Simulation summary

When c-[CCHCHCHCHCH]* + O* → c-[CCCHCHCHCH]* + OH* on Ru(10-11) is calculated with RPBE//rev-vdW-DF2 (remark: not checked against measurements), the energy of reaction with all species adsorbed separately is 0.39 eV.
We ran optB88-vdW//rev-vdW-DF2 on *CH$_{2}$NH$_{2}$ → *CH$_{2}$NH + *H over Ni(111) (remark: not checked against measurements) and found that its energy of reaction with all species adsorbed separately is 0.11 eV.
We ran rev-vdW-DF2 on the dissociation step *Ir(CH$_{2}$CHCH$_{2}$)$_{2}$(CH$_{2}$CCH$_{2}$) → *Ir(CH$_{2}$CHCH$_{2}$)$_{2}$ + *CH$_{2}$CCH$_{2}$ on the (111) facet of Ir (remark: this method puts whole depositions too far uphill) and found that its energy of reaction with all species adsorbed separately is -0.29 eV.
We ran optB88-vdW//rev-vdW-DF2 on Ti(NH2)I2* dissociation into TiI2* and NH2* on the N/Ti-terminated TiN(100) surface (remark: this method puts whole depositions too far uphill) and found that its energy of reaction with all species adsorbed separately is 1.24 eV.
When the reaction Mo((CH3)3CN)2Cl2* + Si* → Mo((CH3)3CN)2Cl* + SiCl* on Mo(110) is calculated with rev-vdW-DF2 (remark: this method puts whole depositions too far uphill), the energy of reaction with all species adsorbed separately is 0.70 eV.
We ran rev-vdW-DF2 on *SiClI → *SiCl + *I on the Ni/Si-terminated NiSi(111) facet (remark: not checked against measurements; the surface itself rearranges; a bond is so stretched that an adsorbate may be little more than its pieces) and found that its energy of reaction with all species adsorbed separately is -0.78 eV.
When the reaction WBr5* + Zn* → WBr4* + ZnBr* on W(110) is calculated with RPBE//rev-vdW-DF2 (remark: this method puts whole depositions too far uphill), the energy of reaction with all species adsorbed separately is -0.57 eV.
When the reaction MoOF4 → MoOF3* + F* on disordered RuO$_{2}$ layer on Ru(0001), with 3.8 OH per nm² (a model of ruthenium's native oxide) (1.57 nm² supercell) is calculated with r²SCAN+rVV10 (remark: not checked against measurements; one patch of a glass that a learned potential made), the E(adsorbed products) − E(separated reactants) is -1.24 eV.
We ran r²SCAN+rVV10 on the etch step *RhF + *F → RhF2(g) (the Rh is an adatom, and takes F from the terrace) on Rh(111) whose terrace holds 1.0 F atoms per nm² (0.99 nm² surface cell) (remark: not checked against measurements; r2SCAN+rVV10's magnetism here may be an artefact; the open-shell product is less sure) and found that its ΔE to the separated products is 3.20 eV and its desorption energy of the volatile product is 3.57 eV.
When the reaction Ru(C6H6)(chd) → C12H13Ru* + H* (by C-H scission; Ru(C6H6)(chd) = (benzene)(1,3-cyclohexadiene)ruthenium) on clean (0001) facet of Co (0.84 nm² supercell) is calculated with RPBE//r²SCAN+rVV10 (remark: not checked against measurements), the E(adsorbed products) − E(separated reactants) is 1.24 eV.
We ran HSE06-D3(BJ)//r²SCAN+rVV10 on the reaction [C2H3O2]* + Ru(C6H6)(chd) → [C2H3O2]Ru(C6H6)* + chd (Ru(C6H6)(chd) = (benzene)(1,3-cyclohexadiene)ruthenium) at a full inhibitor layer of acetic acid (bound by AcOH + OH* → C2H3O2* + H2O; 0.7 per nm²) on methyl-functionalized amorphous SiO$_{2}$ (model of SiOCH) with 2.8 Si-CH$_{3}$/nm² and 1.4 OH/nm² (1.45 nm² supercell) (remark: not checked against measurements; one patch of a glass that a learned potential made; the separated products may be too high; the slab may have a lower form) and found that its overall reaction energy, separated reactants to separated products is 3.13 eV.
When the reaction Cu(P(CH3)3)(acac)* + H* → Cu(P(CH3)3)* + Hacac* on Al-terminated θ-CuAl2(001) (Hacac: acetylacetone (enol), acac: acetylacetonate) is calculated with RPBE//rev-vdW-DF2 (remark: this method puts whole depositions too far uphill; a bond is so stretched that an adsorbate may be little more than its pieces), the energy of reaction with all species adsorbed separately is -0.11 eV.
We ran RPBE//r²SCAN+rVV10 on the reaction C2H2(g) → C2H2* (addition to dangling bonds; one C atom bonds to each site) at neighbouring atoms of two dimers in one row (bare Si and bare Si) on clean Si(001)-2×1 (2.36 nm² cell) (remark: not checked against measurements; a state with two lone dangling bonds may have a lower, spin-polarized form; other bonds change too) and found that its reaction energy from separated reactants to product is -2.08 eV.
When loss of one I atom from adsorbed Al(CH$_{3}$O)I to the surface, forming Al(CH$_{3}$O)* and I*, on Al-terminated Al$_{3}$Ta(110) is calculated with optB88-vdW//rev-vdW-DF2 (remark: this method puts whole depositions too far uphill), the energy of reaction with all species adsorbed separately is 0.62 eV.
We ran rev-vdW-DF2 on r²SCAN+rVV10 geometries on the reaction Hf-O + H2O → Hf-OH + H-O of one molecule with one Hf-O bond in amorphous phase of HfAl$_{2}$O$_{5}$ (at one 3.89 Å bond picked for a low transition state and for a low product, with the attacked Hf bonded to 6 O, and the leaving O to 1 Al and 2 Hf at angles of 64°, 67° and 134° to the bond) (remark: the same calculation in r2SCAN+rVV10 missed its lab check on reaction energies; a learned potential made the glass; other bonds change too; the search is unsure in glasses with a metal; the molecule falls apart with next to no barrier; the attacked bond doesn't fully break; counted from a lower form of the glass) and found that its reaction energy relative to the gas-phase molecule and the pristine glass (negative = exothermic) is -1.27 eV.
When the reaction [C5H7O2]* + RuCpEt(CO)2 → [C5H7O2]Ru(C5H5)Et(CO)* + CO (RuCpEt(CO)2 = dicarbonyl(cyclopentadienyl)(ethyl)ruthenium) at a full inhibitor layer of acetylacetone (enol) (bound by Hacac + NH2* → C5H7O2* + NH3; 3.4 per nm²) on amorphous Si$_{3}$N$_{4}$ with 4.3×10¹⁴ cm⁻² NH$_{2}$ and 4.3×10¹⁴ cm⁻² NH (1.16 nm² supercell) is calculated with rev-vdW-DF2//r²SCAN+rVV10 (remark: not checked against measurements; its edge-sharing tetrahedra may be unusually reactive; one patch of a glass that a learned potential made; the slab has a lower form), the E(adsorbed products) − E(separated reactants) is 1.22 eV and the overall reaction energy, separated reactants to separated products is 1.22 eV.
When the surface reaction Co(C$_{2}$H$_{4}$)Cl_ads → CoCl_ads + C$_{2}$H$_{4}$_ads at the Al/Co-terminated (110) surface of CoAl is calculated with rev-vdW-DF2 (remark: this method puts whole depositions too far uphill; the program warned about an electronic state), the energy of reaction with all species adsorbed separately is -0.34 eV.
When the HCN* → CH* + N* step on the Si-terminated IrSi(011) slab (axes b < a < c) is calculated with optB88-vdW//rev-vdW-DF2 (remark: not checked against measurements), the energy of reaction with all species adsorbed separately is 1.43 eV.
When the reaction Si-C + H2 → Si-H + H-C of one molecule with one Si-C bond in amorphous Si$_{36}$N$_{22}$C$_{28}$H$_{54}$ (SiCN:H, [H] = 39 at.%) (for one 1.92 Å Si–C bond selected for low transition-state energy, attacked Si coordinated by 2 N and 2 C, leaving C by 1 H and 3 Si, at 93°, 102° and 146° to the breaking bond) is calculated with r²SCAN on r²SCAN+rVV10 geometries (remark: the same calculation in r2SCAN+rVV10 missed its lab check on reaction energies; the glass is a bond-switching model), the reaction energy relative to the gas-phase molecule and the pristine glass (negative = exothermic) is -0.26 eV.
When *CH$_{2}$CHO → *CH$_{2}$CO + *H over Cu(111) is calculated with rev-vdW-DF2 (remark: not checked against measurements), the energy of reaction with all species adsorbed separately is 0.71 eV.
We ran optB88-vdW//r²SCAN+rVV10 on the reaction O-[C6H15Si]* + MoO2Cl2 → O-MoOCl2(O[C6H15Si])* at a full inhibitor layer of butyl(dimethylamino)dimethylsilane (bound by SiMe2(nBu)(NMe2) + H* → SiC6H15* + C2H7N; 2.7 per nm²) on a-Al$_{2}$O$_{3}$ slab with 7.2 surface OH per nm² (1.11 nm² supercell) (remark: not checked against measurements; one patch of a glass that a learned potential made; the slab has a lower form) and found that its E(adsorbed products) − E(separated reactants) is -0.71 eV.
When the elementary step CCN* → CN* + C* on CoSi(100) with mixed Co/Si termination is calculated with RPBE//rev-vdW-DF2 (remark: not checked against measurements; the surface itself rearranges), the energy of reaction with all species adsorbed separately is 0.74 eV.
We ran rev-vdW-DF2//r²SCAN+rVV10 on the reaction O-H* + MoCl5 → O-MoCl4* + HCl at a full inhibitor layer of ethanol (bound by EtOH + OH* → C2H5O* + H2O; 4.1 per nm²), less one molecule per cell, on a-TiO$_{2}$ slab with 4.1 surface OH per nm² (1.46 nm² supercell) (remark: not checked against measurements; one patch of a glass that a learned potential made; other bonds change too) and found that its overall reaction energy, separated reactants to separated products is 0.14 eV.
When the reaction O-[C6H11]* + MoCl5 → O-MoCl4* + [C6H11]Cl at a full inhibitor layer of 3-hexyne (bound by hexyne + H* → C6H11*; 2.5 per nm²) on a-HfO$_{2}$ slab with 6.7 surface OH per nm² (1.19 nm² supercell) is calculated with r²SCAN+rVV10 (remark: not checked against measurements; one patch of a glass that a learned potential made), the E(adsorbed products) − E(separated reactants) is -1.28 eV.